[r2SCAN meta-GGA] MgNi6Sb (Fm-3m): average volume per atom = 12 Å^3/atom
[DFT (PBE)] La3InC (Pm-3m): magnetic moment = 0.0 μ_B/atom
[r2SCAN meta-GGA] Ca3Mg4Si4 (Immm): average volume per atom = 22 Å^3/atom
[r2SCAN meta-GGA] cesium hexafluorohafnate (P-3m1): magnetic moment = 0.0 μ_B/atom
[r2SCAN+rVV10] SiOS (P2_12_12_1): average volume per atom = 17 Å^3/atom
[HSE06+D3] MgCl2 (R-3m): magnetic moment = 0.0 μ_B/atom
[PBE (five facets)] NbMo (B2) structure at a richness in molybdenum of 1: mean surface energy ⟨γ⟩ = 2.65 J/m2, spread of work function values = 337 meV, average surface stress f = 2.16 N/m
[r2SCAN meta-GGA] Zr3Ga9H (P-3m1): density = 7.17 g/cm^3, cohesive energy per atom = 3.81 eV per atom, electronic DOS g(EF) = 0.29 per eV per atom